DFT results

IrPtRh6 in P4/mmm ((1,1) superlattice) was studied in r²SCAN, where its average volume per atom equals 14 A^3/atom.